{"compound": "LaCu₂Ag₂Si₂", "space_group": "No. 10", "method": "DFT (r2SCAN)", "average distance from Cu to its 2 nearest neighbors [Å]": 2.433}
{"compound": "Ta₂Ir₃Al₃", "space_group": "No. 115", "method": "DFT-PBEsol", "atomic volume [Å³/atom]": 15}
{"compound": "SrNiGe₂(001)", "space_group": "No. 63", "system": "film thickness 6.3 Å", "method": "N12", "DOS near EF (about ±0.2 eV) [states/eV per atom]": 0.730}
{"compound": "Ag₃PSe₄", "space_group": "No. 31", "system": "Al at the Ag position (site 2 of 2), 1 in every 12 substituted", "method": "WC", "remark": "doubtful: it includes the strain energy of another functional's geometry", "substitution energy E_sub [eV]": -0.7}
{"compound": "Sc₂Zr₂O₇(010)", "space_group": "No. 12", "system": "film thickness 13.3 Å", "method": "DFT (r2SCAN)", "γ_surf [J m-2]": 1.2}
{"compound": "Zr₁₀NiSnSb₄", "space_group": "No. 5", "method": "HISS", "DOS near EF (about ±0.4 eV) [states/eV per atom]": 0.567}
{"compound": "MnFe₂Co₃(110)", "space_group": "No. 123", "system": "film thickness 8.0 Å", "method": "MEAM (force field)", "γ_surf [J m-2]": 2.2}
{"compound": "Fe₂Hf₃Si₄", "space_group": "No. 12", "system": "neutral antisite Fe on the Si sublattice (next to 1 Fe and 2 Si), 36-site supercell", "method": "DFT (r2SCAN)", "remark": "doubtful: the cells may be in different spin or electronic states, so their differences needn't come from the stated change", "DOS near EF (about ±0.4 eV) [states/eV per atom]": 0.465, "total spin moment ms of the cell [Bohr magnetons]": 3.592}
{"compound": "Y₃NiAlS₇", "space_group": "No. 173", "system": "As at the S position (site 3 of 3), 1 in every 14 substituted", "method": "SCAN+rVV10", "total spin moment ms of the cell [Bohr magnetons]": 3, "maximum atom-resolved spin moment [Bohr magnetons]": 1.266}
{"compound": "Ti₅TaC₅", "space_group": "No. 2", "system": "neutral antisite Ta on the Ti sublattice (site 2 of 3), 33-atom cell, chemical potentials of the pure elements", "method": "r2SCAN+rVV10+SOC", "remark": "doubtful: it includes the strain energy of another functional's geometry", "E_form [eV]": 0.3}
{"compound": "Pb4Sn3S7", "space_group": "Cm", "system": "neutral Sn-on-Pb antisite (site 3 of 4), 42-atom cell, from the pure elements", "method": "PET-MAD-S 1.6 (machine-learned potential)", "E_form [eV]": 0.5}
{"compound": "In4GaTe5", "space_group": "Immm", "method": "DFT-PBEsol", "theoretical band-gap energy [eV]": 0.0}
{"compound": "Mg₂₅Mn₂Se₂₇", "space_group": "No. 160", "system": "dopants far apart", "method": "DFT (r2SCAN)", "total spin moment ms of the cell [Bohr magnetons]": 10, "maximum atom-resolved spin moment [Bohr magnetons]": 4.467, "pair interaction energy (negative = attractive) [eV]": 0.000}
{"compound": "HgZn2SSe2", "space_group": "Cm", "system": "(010) surface, 6.0 Å film", "method": "PET-MAD-S 1.6 (machine-learned potential)", "γ_surf [J m-2]": 0.4}
{"compound": "Sr₂Zn₄AlGe₃", "space_group": "No. 115", "system": "neutral vacancy on the Ge sublattice (4-fold site), 30-atom cell, chemical potentials of the pure elements", "method": "PET-OMAD-S (machine-learned potential)", "E_form [eV]": 1.5}
{"compound": "SrLaIr₂Ga₂(11-20)", "space_group": "No. 164", "system": "film thickness 6.4 Å", "method": "DFT-PBEsol", "work function Φ [eV]": 3.6}